band alignment (HSE06, as a correction to r²SCAN) gives the (113) surface of Ba4Sr4CaCd3Mo4O24 in P-1 (against: GaAs) (remark: about 1.7 eV less on a face of like energy) a hole barrier height Φ_h from GaAs (HSE06) of 1.53 eV. band alignment (HSE06, as a correction to r²SCAN) predicts that the (211) surface of Sc2HfO5 in P-1 (against: GaAs) (remark: about 0.3 eV less on a face of like energy) has a hole barrier height Φ_h from GaAs (HSE06) of 2.23 eV. band alignment (HSE06, as a correction to r²SCAN) predicts that the (001) surface plane of HfCa2GeO6 in P21/c (against: GaAs) (remark: from the mean of two faces 1.8 eV apart; about 1.4 eV more on a face of like energy) has a hole barrier height Φ_h from GaAs (HSE06) of 1.15 eV.